cubic AgCd2Sc (Fm-3m); DFT-PBEsol; volume 19.0 Å³/atom